Q: What does r²SCAN give for a Zn atom (bonded to 5 O at 2.01 to 2.39 Å) in amorphous In-Zn oxide (In:Zn = 2:1) (defect-free, quenched sample 4) (remark: such values missed their lab check; a learned potential made the glass)?
A: The QCC C_Q for Zn-67 is -10.3 MHz and the quadrupolar asymmetry parameter η_Q is 0.88.

Task: estimate the r²SCAN result for a Zn atom (with a share of the trapped electrons; neighbours O at 1.94 and 2.19 Å; nearest metal Zn at 2.51 Å; 3.98 Å from the defect) at interstitial H (charge -1; as a hydroxyl; nearest metals Zn at 2.3 Å, Zn at 2.5 Å, Zn at 2.8 Å, Zn at 3.0 Å and Zn at 3.4 Å) in amorphous Ga-Zn-O with Ga:Zn = 1:5 (remark: such values missed their lab check; a learned potential made the glass; metals trap two of the electrons, and in HSE06 such forms are almost never as stable as charge +1; includes a lasting rearrangement of the glass).
Answer: QCC C_Q for Zn-67 35.3 MHz and quadrupolar asymmetry parameter η_Q 0.83

Q: What does r²SCAN give for a Zn atom (bonded to 4 O; 3.05 Å from the defect) at interstitial H (charge +1; as a hydroxyl; nearest metals Zn at 2.3 Å, Zn at 2.4 Å, Zn at 2.6 Å, Zn at 2.6 Å and Zn at 2.6 Å) in amorphous In-Zn-O with In:Zn = 1:2 (remark: such values missed their lab check; a learned potential made the glass)?
A: The QCC C_Q for Zn-67 is 28.1 MHz and the quadrupolar asymmetry parameter η_Q is 0.27.

Q: What does r²SCAN give for a Zn atom (bonded to 5 O at 1.99 to 2.16 Å) in amorphous Ga-Zn oxide (Ga:Zn = 1:1) (defect-free, quenched sample 7) (remark: such values missed their lab check; a learned potential made the glass)?
A: The QCC C_Q for Zn-67 is -7.8 MHz and the quadrupolar asymmetry parameter η_Q is 0.67.